Simulation summary

1. InRb2AsBr6 in No. 148: TM energy of formation -1.19 eV/atom
2. Ga3ZnNi4La2 in No. 115: r²SCAN energy of formation -0.52 eV/atom
3. Mg2Be4Se3Te3 in P3m1: HSE energy of formation -0.77 eV/atom
4. Pd3Ru2Co in No. 155: r²SCAN (remark: doubtful: it includes the strain energy of another functional's geometry) energy of formation 0.22 eV/atom